At the PBE0@PBE level, wurtzite magnesium sulfide (P63mc) (biaxially strained by +1.6% in the (0001) plane, cell otherwise fixed) shows a theoretical smallest direct gap of 4.964 eV.
At the r2SCAN level, a two-dimensional structure of tellurium monoiodide (in-plane strain: +0.75%, biaxial) shows a theoretical smallest direct gap of 1.100 eV.